Computed values

beta-ZrF4 (-111), reaction Zr* + 4 F* + 2 C2H6(g) → Zr vacancy + ZrF2(C2H5)2(g) + 2 HF(g) at a top Zr atom (originally bonded to 6 F), lateral cell area of 1.80 nm² / ωB97M-V//r²SCAN+rVV10 (remark: r2SCAN+rVV10 missed its lab check on which materials etch) / overall energy of reaction per atom etched: 7.67 eV
bulk ScF3 in Pm-3m, etch reaction ScF3(s) + HCl(g) → ScF2Cl(g) + HF(g) / r²SCAN+rVV10 / overall energy of reaction per atom etched: 3.86 eV
CoCl2(10-14), reaction Co* + 2 Cl* + Hhfac(g) → Co vacancy + CoCl(hfac)(g) + HCl(g) at a top Co atom (originally bonded to 5 Cl), lateral cell area of 1.49 nm² / rev-vdW-DF2//r²SCAN+rVV10 (remark: r2SCAN+rVV10 missed its lab check on which materials etch) / overall energy of reaction per atom etched: 1.82 eV
Al2O3 (bulk) in R-3c, etch reaction 1/2 Al2O3(s) + 3 HCl(g) + CO(g) → AlCl3(CO)(g) + 1.5 H2O(g) / ωB97M-V//r²SCAN+rVV10 (remark: only r2SCAN+rVV10 has a lab check's verdict) / overall energy of reaction per atom etched: 1.13 eV
ZnCl2 (bulk) in Pna21, etch reaction ZnCl2(s) + CH3CN(g) → ZnCl2(CH3CN)(g) / ωB97M-V//r²SCAN+rVV10 (remark: only r2SCAN+rVV10 has a lab check's verdict) / overall energy of reaction per atom etched: 0.94 eV
m-ZrO2(-111) fluorinated to 18.0 F per nm², reaction Zr* + 4 F* + 3 HNMe2(g) → Zr vacancy + ZrF(NMe2)3(g) + 3 HF(g) at a top Zr atom (originally bonded to already come out onto the surface, 6.4 Å from its site, and has 6 F), restructured surface, 1.33 nm² supercell / r²SCAN+rVV10 (remark: this method missed its lab check on which materials etch; the surface has many rebuilt forms, and lower ones may exist; the surface is metastable, as it has a lower form) / overall energy of reaction per atom etched: 6.07 eV
MgF2(110), reaction Mg* + 2 F* + HCl(g) → Mg vacancy + MgFCl(g) + HF(g) at a top Mg atom (originally bonded to 5 F), lateral cell area of 1.58 nm² / ωB97M-V//r²SCAN+rVV10 (remark: r2SCAN+rVV10 missed its lab check on which materials etch) / overall energy of reaction per atom etched: 5.74 eV
5-fold site of α-AlF3(01-12), reaction Al* + 3 F* + 3 SiBr4(g) → Al vacancy + AlBr3(g) + 3 SiFBr3(g) at a top Al atom (originally bonded to 5 F), lateral cell area of 1.92 nm² / HSE06-D3(BJ)//r²SCAN+rVV10 (remark: r2SCAN+rVV10 missed its lab check on which materials etch) / overall energy of reaction per atom etched: 4.41 eV
HfF4 (bulk) in C2/c, etch reaction HfF4(s) + 2 CH3SH(g) → HfF2(SCH3)2(g) + 2 HF(g) / r²SCAN+rVV10 / overall energy of reaction per atom etched: 4.56 eV
YF3(010), reaction Y* + 3 F* + 2 Sn(acac)2(g) → Y vacancy + YF(acac)2(g) + 2 SnF(acac)(g) at a top Y atom (originally bonded to 8 F), lateral cell area of 1.66 nm² / r²SCAN+rVV10 (remark: this method missed its lab check on which materials etch) / overall energy of reaction per atom etched: 4.89 eV
CaO (bulk) in Fm-3m, etch reaction CaO(s) + 2 Hacac(g) → Ca(acac)2(g) + H2O(g) / ωB97M-V//r²SCAN+rVV10 (remark: only r2SCAN+rVV10 has a lab check's verdict) / overall energy of reaction per atom etched: 0.16 eV
bare (111) facet of bixbyite-structured In2O3, reaction In* + 3 Hdmae(g) → In vacancy holding 3 H + In(dmae)3(g) (dmae = 2-dimethylaminoethoxide) at a top In atom (originally bonded to 5 O), lateral cell area of 1.78 nm² / ωB97M-V//r²SCAN+rVV10 (remark: r2SCAN+rVV10 missed its lab check on which materials etch; the last uptake includes an O atom's return to its site) / overall energy of reaction per atom etched: -0.33 eV